Computed values

Within PBEsol, the tetragonal La4 O1 Sn2(100) surface [I4/mmm, #139] (7.2 Å thick film) is found to have a DOS near E_F (about ±0.2 eV) of 1.297 states/eV per atom.
the tetragonal In8 Mg1(001) surface [I4/mmm, #139] (7.3 Å thick film) was studied in r²SCAN (remark: doubtful), where its DOS near E_F (about ±0.2 eV) equals 0.157 states/eV per atom.
Within r²SCAN, the tetragonal Al1 Co2 Ni1 Pt2(110) surface [P4mm, #99] (3.8 Å thick film) (remark: doubtful) is found to have a DOS near E_F (about ±0.2 eV) of 0.704 states/eV per atom and a spin polarization around the Fermi energy of -40.72 %.
the tetragonal Al1 Ca1 Pt1(100) surface [P4/nmm, #129] (4.2 Å thick film) was studied in PBEsol (remark: doubtful), where its DOS near E_F (about ±0.2 eV) equals 0.594 states/eV per atom.
the trigonal Cr1 Mo1 W1(11-20) surface [P3m1, #156] (8.6 Å thick film) was studied in TASK, where its DOS near E_F (about ±0.2 eV) equals 0.832 states/eV per atom.
the tetragonal Mo2 Ta3(110) surface [I4/mmm, #139] (9.1 Å thick film) was studied in N12, where its DOS near E_F (about ±0.2 eV) equals 0.870 states/eV per atom.
the tetragonal Ge2 Nb1 Ru3(101) surface [P4/mmm, #123] (11.4 Å thick film) was studied in HSE06, where its DOS near E_F (about ±0.2 eV) equals 0.348 states/eV per atom.
tetragonal Hf1 Ir2 Sc1 [P4/mmm, #123] was studied in r2SCAN+SOC, where its DOS near E_F (about ±0.2 eV) equals 0.435 states/eV per atom and its ⟨v_F⟩ equals 5.339 10⁵ m/s.
the monoclinic Mo8 Ti1(100) surface [C2/m, #12] (6.0 Å thick film) was studied in HSE06, where its DOS near E_F (about ±0.2 eV) equals 0.747 states/eV per atom.
Within PBEsol, the trigonal Co4 Ni1 Pd1(11-20) surface [P3m1, #156] (5.1 Å thick film) is found to have a DOS near E_F (about ±0.2 eV) of 1.198 states/eV per atom and a max. atomic spin moment m_s of 1.974 Bohr magnetons.
The (110) surface of HfPd2Au [P4/mmm] (7.3 Å film) was studied in TM, where its DOS near E_F (about ±0.2 eV) equals 0.453 states/eV per atom.
A (110) film of TaAuAg (about 8 Å thick) was studied in HSE06, where its DOS near E_F (about ±0.2 eV) equals 0.527 states/eV per atom.